DFT results

HISS run on single oxygen vacancy near the interface between (100)-oriented orthorhombic HfO2 and the amorphous SiO2 beneath it, 1.9 Å deep in the a-SiO2 layer measured from interface 1, bonded to 2 Si (remark: one site in one model; a metastable level in HSE06; the defect moves or rebonds away from this site; not converged with the cell's size; the same calculation in HSE06 missed its lab check) finished: transition level above valence band of orthorhombic HfO2 (+2/+1) = 4.80 eV